{"compound": "TiSi2 (Strukturbericht C54), (101) twin boundary, Cl on Ti site", "system": "solute coverage of one atom per 0.80 nm², a < b < c setting", "method": "PBEsol", "remark": "not checked against measurements; the solute relaxes over 1 Å off that site", "segregation energy at the most stable site, relative to a substitutional site in bulk TiSi2 (negative = favorable segregation) [eV]": -0.34}